Compound; Case; Theory; Remark; Result
In-Ga-Zn oxide (amorphous, 1:3:6 metal atomic ratio); "Zn atom (with a share of the trapped electrons; neighbours O at 2.02, 2.02 and 2.08 Å; nearest metal Ga at 2.46 Å; 1.74 Å from the defect) at an O vacancy (charge 0; the missing O was bonded to 1 Ga and 3 Zn; nearest metals Ga at 1.4 Å, Zn at 1.7 Å, Zn at 1.8 Å, Zn at 2.5 Å and Zn at 3.5 Å)"; LAK on r2SCAN geometries; "such values missed their lab check; a learned potential made the glass"; "quadrupole coupling C_Q of ⁶⁷Zn 24.3 MHz; field-gradient asymmetry η 0.45"
amorphous Ga-Zn-O with Ga:Zn = 1:1; Zn atom (bonded to 4 O at 1.90 to 2.16 Å), defect-free, quenched sample 3; r2SCAN meta-GGA; "such values missed their lab check; a learned potential made the glass"; "quadrupole coupling C_Q of ⁶⁷Zn -27.0 MHz; field-gradient asymmetry η 0.85"
amorphous In-Zn-O with In:Zn = 1:1; "Zn atom (bonded to 4 O; 3.08 Å from the defect) at interstitial H (charge -1; as H on metal; nearest metals Zn at 1.6 Å, In at 2.0 Å, Zn at 2.4 Å, Zn at 2.7 Å and Zn at 3.1 Å)"; HSE06 on r2SCAN geometries; "such values missed their lab check; a learned potential made the glass; usually not the lowest form at this charge; includes a lasting rearrangement of the glass"; quadrupole coupling C_Q of ⁶⁷Zn 32.5 MHz
amorphous In-Zn-O with In:Zn = 1:5; "Zn atom (bonded to 4 O; 3.77 Å from the defect) at interstitial H (charge -1; as H on metal; nearest metals Zn at 1.6 Å, Zn at 1.9 Å, Zn at 2.1 Å, Zn at 3.0 Å and Zn at 3.1 Å)"; r2SCAN meta-GGA; "such values missed their lab check; a learned potential made the glass; usually not the lowest form at this charge"; "quadrupole coupling C_Q of ⁶⁷Zn 23.8 MHz; field-gradient asymmetry η 0.24"
In-Ga-Zn oxide (amorphous, 1:2:1 metal atomic ratio); "Zn atom (bonded to 4 O; 2.89 Å from the defect) at an O vacancy (charge 0; the missing O was bonded to 1 In and 2 Ga; nearest metals Ga at 1.5 Å, Ga at 1.6 Å, In at 2.3 Å, Zn at 2.9 Å and Zn at 2.9 Å)"; r2SCAN meta-GGA; "such values missed their lab check; a learned potential made the glass"; "quadrupole coupling C_Q of ⁶⁷Zn 16.8 MHz; field-gradient asymmetry η 0.20"
amorphous Ga-Zn oxide (Ga:Zn = 5:1); Zn atom (bonded to 6 O at 1.93 to 2.41 Å), defect-free, quenched sample 3; r2SCAN meta-GGA; "such values missed their lab check; a learned potential made the glass"; "quadrupole coupling C_Q of ⁶⁷Zn -22.3 MHz; field-gradient asymmetry η 0.69"
amorphous In-Zn-O with In:Zn = 5:1; "Zn atom (bonded to 5 O; to 4 O without the defect; 2.65 Å from the defect) at an O vacancy holding one H (charge +1; as H on metal; the missing O was bonded to 2 In and 1 Zn; nearest metals Zn at 1.9 Å, In at 2.2 Å, In at 2.6 Å, Zn at 2.7 Å and In at 3.3 Å)"; LAK on r2SCAN geometries; "such values missed their lab check; a learned potential made the glass; includes a lasting rearrangement of the glass"; quadrupole coupling C_Q of ⁶⁷Zn -20.0 MHz
amorphous Ga-Zn-O with Ga:Zn = 1:5; "Zn atom (bonded to 4 O; 3.86 Å from the defect) at an O vacancy (charge 0; the missing O was bonded to 1 Ga and 2 Zn; nearest metals Ga at 1.5 Å, Zn at 1.5 Å, Zn at 2.2 Å, Zn at 3.2 Å and Zn at 3.6 Å)"; HSE06 on r2SCAN geometries; "such values missed their lab check; a learned potential made the glass"; quadrupole coupling C_Q of ⁶⁷Zn -21.8 MHz
In-Ga-Zn oxide (amorphous, 5:1:3 metal atomic ratio); "Zn atom (bonded to 4 O; 3.83 Å from the defect) at interstitial H (charge +1; as a hydroxyl; nearest metals Ga at 2.5 Å, In at 2.6 Å, In at 2.6 Å, In at 2.9 Å and In at 3.1 Å)"; r2SCAN meta-GGA; "such values missed their lab check; a learned potential made the glass"; "quadrupole coupling C_Q of ⁶⁷Zn 37.5 MHz; field-gradient asymmetry η 0.05"
amorphous In-Ga-Zn oxide (In:Ga:Zn = 5:1:6); "Zn atom (bonded to 4 O; 2.24 Å from the defect) at an O vacancy (charge +2; the missing O was bonded to 1 In, 1 Ga and 2 Zn; nearest metals Zn at 1.9 Å, Zn at 2.2 Å, Ga at 2.4 Å, In at 2.6 Å and Zn at 3.1 Å)"; r2SCAN meta-GGA; "such values missed their lab check; a learned potential made the glass"; "quadrupole coupling C_Q of ⁶⁷Zn 44.3 MHz; field-gradient asymmetry η 0.16"
In-Ga-Zn oxide (amorphous, 2:1:3 metal atomic ratio); "Zn atom (bonded to 4 O; 3.95 Å from the defect) at interstitial H (charge -1; as H on metal; nearest metals Zn at 1.7 Å, Ga at 1.8 Å, In at 2.6 Å, Ga at 3.0 Å and Zn at 3.0 Å)"; r2SCAN meta-GGA; "such values missed their lab check; a learned potential made the glass; usually not the lowest form at this charge"; "quadrupole coupling C_Q of ⁶⁷Zn 28.4 MHz; field-gradient asymmetry η 0.42"
amorphous In-Zn-O with In:Zn = 1:2; Zn atom (bonded to 4 O at 1.91 to 2.22 Å), defect-free, quenched sample 7; r2SCAN meta-GGA; "such values missed their lab check; a learned potential made the glass"; "quadrupole coupling C_Q of ⁶⁷Zn 24.1 MHz; field-gradient asymmetry η 0.18"